α-quartz SiO2(10-10) with 7.6 vicinal silanols per nm², etch step (*O)2SiF2 + HF(g) → (*O)SiF3 + *OH (HF breaking the Si-O back bond; once the site has reacted with 1 HF), 1.31 nm² cell by transition-state theory on r2SCAN+rVV10 (remark: this method missed its lab check on barriers) → log10(r/s⁻¹) for barrier crossing per vacant site from the gas at 1 Torr and 250 °C -4.9, log10(r/s⁻¹) for barrier crossing per vacant site from the gas at 1 Torr and 600 °C -1.9, common logarithm of the rate coefficient in s⁻¹ for crossing the barrier from the adsorbed state at 25 °C -12.1, common logarithm of the rate coefficient in s⁻¹ for crossing the barrier from the adsorbed state at 250 °C -1.6, common logarithm of the rate coefficient in s⁻¹ for crossing the barrier from the adsorbed state at 600 °C 4.0